DFT results

r2SCAN+D4 predicts that CdF2·2H2O in C2/m has a volume of 9.7 Å³ per atom.